Computed values

[r2SCAN+rVV10] LiBiF6 in R-3: net moment = 0.0 μB per atom
[r2SCAN] ScBO3 in R32: net moment = 0.0 μB per atom
[r2SCAN] VO₂ in #12: net moment = 0.0 μB per atom
[HSE06] BiKO₂ in #15: net moment = 0.0 μB per atom
[PBE] AgCs₂P in #63: net moment = 0.0 μB per atom
[r2SCAN] AlBaF₅ in #71: net moment = 0.0 μB per atom
[r2SCAN+U] CoAgF₃ in #167: net moment = 0.0 μB per atom
[r2SCAN] TaZrScB₆ in #160: net moment = 0.0 μB per atom
[r2SCAN] BaAg2S2 in I4/mmm: net moment = 0.0 μB per atom
[r2SCAN] BeIr₄Zr in #139: net moment = 0.0 μB per atom
[r2SCAN] V₃BaS₆ in #162 (remark: the magnetic order is undecided): net moment = 0.5 μB per atom
[r2SCAN+U] Fe₂Ba₇O₁₀ in #139: net moment = 0.0 μB per atom
[PBE] ReO₃ in #163: net moment = 0.0 μB per atom
[r2SCAN] ScHf4Ga4Sb in Pmmn: net moment = 0.0 μB per atom
[r2SCAN+rVV10] Mg2SbI in P-3m1: net moment = 0.0 μB per atom
[PBE] LuRbSe₂ in #166: net moment = 0.0 μB per atom
[r2SCAN] Li2CoAlS4 in P2/c: net moment = 0.0 μB per atom
[r2SCAN] Y2HgGe2 in P4/mbm: net moment = 0.0 μB per atom
[r2SCAN] AgCsTe in #139: net moment = 0.0 μB per atom
[r2SCAN] Mg₂La₃Ca₃As₆ in #146: net moment = 0.0 μB per atom
[r2SCAN] K₂CsP in #225: net moment = 0.0 μB per atom
[HSE06] LuKS₂ in #166: net moment = 0.0 μB per atom
[r2SCAN+rVV10] TiCu₃CsS₄ in #215: net moment = 0.0 μB per atom
[PBEsol] HfIrBe in P-62m: net moment = 0.0 μB per atom